Simulation summary

1. a-InGaZnO4 obtained at a quenching rate of 270 K ps⁻¹, O atom (bonded to 1 In, 2 Ga and 1 Zn at 1.85 to 2.17 Å), non-defective cell, melt-quench realization 3: LAK on r2SCAN geometries (remark: such values missed their lab check; a learned potential made the glass) ¹⁷O C_Q 1.91 MHz
2. amorphous MoO3 surface bearing 4.1 OH groups per square nanometer, a model of the native oxide on Mo metal, reaction O-H* + HfCl4 → O-HfCl3* + HCl at a full inhibitor layer of 3-hexyne (bound by hexyne + H* → C6H11*; 2.7 per nm²), less one molecule per cell,, 10 Pa gas pressure, 1.46 nm² cell: transition-state theory on rev-vdW-DF2//r2SCAN+rVV10 (remark: not checked against measurements; a surface atom is drawn up, over an unknown barrier; from a constrained structure, not a true saddle; one patch of a glass that a learned potential made; the products lie above the transition state; with estimated vibrations) Arrhenius activation energy E_a with the adsorbed state as initial state, T = 250 °C 0.22 eV, log10 of the rate constant from the adsorbed state in s⁻¹ at 250 °C 11.0, log10 of the probability of reaction per gas-surface collision at 250 °C -1.6
3. α-cristobalite SiO2(101) with 4.9 single silanols per nm², band of the O-H stretch of weakly hydrogen-bonded OH bonded to Si (one mode per cell) at the reacting site after the step O-H* + SiMe2(NMe2)2 → O-SiMe(NMe2)2* + CH4, 1.6 nm² cell: rev-vdW-DF2 (remark: not checked against measurements; the product may have lower forms) absolute IR intensity A per cell (E-field perpendicular to the surface) 8.6 km/mol
4. reaction H2O* + F* → HF* + OH* on Mo(110) precovered with 10.7 F per nm², surface cell area 1.12 nm²: rev-vdW-DF2 (remark: not checked against measurements; the layer rearranges into a higher form than its reference, and a lower one may exist; an adsorbed state may be short-lived; the layer has a lower arrangement that the search missed) reaction energy for separately adsorbed reactants and products 0.23 eV
5. ligand-exchange equilibrium [TiO(C3H2O4)(H2O)3] + C3H4O4 ⇌ [Ti(C3H3O4)2(OH)2(H2O)] + H2O in water, ligand, in any protonation state: malonate: r2SCAN-D4/SMD//B3LYP-D4 with 12 explicit outer waters (remark: not checked against measurements, and ωB97M-V/SMD's mean absolute error on binding constants is 1.8 log units) decadic logarithm of K_eq at 25 °C 1.5
6. As-doped stepped Ir(211) (one dopant atom on the Ir site 2.2 Å below the surface): RPBE on rescaled rev-vdW-DF2 geometries (remark: the same calculation in rev-vdW-DF2 missed its lab check on pure metals) reaction energy of As-for-Ir substitution by AsH3 gas, with 3/2 H2(g) and solid Ir as by-products 0.72 eV, energy of the impurity at this site relative to the same kind of site 4.6 Å deep (negative means more stable here) -0.49 eV
7. deprotonation of [SnCl3(OH)(H2O)2] to [SnCl3(OH)2(H2O)]⁻ and H⁺ in aqueous solution: ωB97M-V/SMD//B3LYP-D4 with 12 explicit outer waters plus a DLPNO-CCSD(T) correction found without them (remark: the same calculation in ωB97M-V/SMD missed its lab check; the method's mean absolute error on like measurements is 1.9 log units) pK_a at 25 °C 5.4
8. Σ9 (114)[1-10] symmetric tilt grain boundary in bcc W, T = 0 K, tension ⊥ GB, fixed transverse cell, 34-site bicrystal, min. width 4.5 Å, GB–GB distance 13 Å, E_cut = 520 eV: RPBE (remark: not checked against measurements; usually a few % past an instability) ideal tensile strength σ_max (peak normal stress) 31.1 GPa
9. gas-phase reaction HfCl3(NHMe) → HfHCl3 + HN=CH2: PBE0-D3(BJ) (remark: not checked against measurements; the saddle lies below the separated products) single-step enthalpy barrier at 298 K 193.3 kJ mol⁻¹, ΔS‡ (298 K, 1 bar), one step -13 J/(mol K)
10. (010)-oriented 180° domain boundary in polar orthorhombic HfO2, space group Pca2_1, with the tetragonal pattern kept and the polar layers in register: HSE06 on r2SCAN+rVV10 geometries (remark: not checked against measurements) domain wall formation energy per unit area 365.4 mJ/m², E_b for whole-wall migration by one step, oxygen staying within its cation tetrahedron 72.7 mJ/m²
11. amorphous InGaZnO4 with an amorphous SiO2 overlayer, O atom (bonded to 1 Ga at 1.86 Å and 2 In at 2.15 to 2.34 Å; 2.8 Å from the defect's centre; 1.6 Å into the amorphous InGaZnO4 from the interface) at an O vacancy with added H (charge +1; 0.4 Å into the amorphous SiO2 from the interface) in a stack: r2SCAN ΔSCF on HSE06 geometries (remark: atoms' shifts narrowly missed their lab check; one small model of the interface) O 1s core-level shift with respect to the mean binding energy in the interior of a-InGaZnO4 without the defect 0.14 eV
12. zincblende GeSi, nearest-neighbor H_i–P_Ge pair, an ordered alloy, charge 0, atom: Si with 1 H at 1.53 Å, 3 Ge at 2.37 Å and 1 P at 3.05 Å, 1.5 Å from the defect: PBEsol ΔSCF on r2SCAN geometries (remark: such values missed their lab check; one k-point can split like atoms by about 0.3 eV; the frozen core may make Si's shifts 10 to 20% too large; it gave Si-H's shift the wrong sign) Si 2p binding energy shift with respect to the pristine bulk -0.21 eV
13. H-capped Si(110) with H bonded 1:1 to the top-layer Si atoms, F atom (bonded to Si of the surface; one of 2 alike) of reacted F2 (split into 2 × F (on Si)), at a coverage of 0.80/nm²: HSE06 ΔSCF on r2SCAN+rVV10 geometries (remark: other products may be lower) F 1s BE (vs. E_vac of the adsorbate-free surface, one-point calibration to experiment) 690.50 eV
14. H-covered Si(001)-2×1, with one P atom just under the site, reaction GeH4(g) + H* → GeH3* + H2(g) (exchange with a surface group; the molecule's Ge atom gives one of its own H atoms to the leaving group, and takes the surface's) at a surface Si atom, 2.36 nm² cell: RPBE//r2SCAN+rVV10 (remark: not checked against measurements) E_ads before reaction (negative = bound) 0.18 eV, E(separated products, best site found) − E(separated reactants) -0.03 eV
15. amorphous In-Zn-O with In:Zn = 1:2, O atom (bonded to 3 In and 2 Zn; 3.44 Å from the defect) at interstitial H (charge +1; as a hydroxyl; nearest metals Zn at 2.3 Å, Zn at 2.4 Å, In at 2.4 Å, Zn at 2.4 Å and In at 2.8 Å): LAK on r2SCAN geometries (remark: such values missed their lab check; a learned potential made the glass) ¹⁷O C_Q 2.15 MHz
16. one S atom replacing one Si atom 2.5 Å under the Si-terminated (112) face of WSi2 in its tetragonal form: rev-vdW-DF2 (remark: this method missed its lab check on pure metals) S_Si defect formation energy with chemical potentials from gas-phase H2S minus H2 for S and the elemental solid for Si 0.76 eV, energy of the impurity at this site relative to the same kind of site 4.4 Å deep (negative means more stable here) -0.11 eV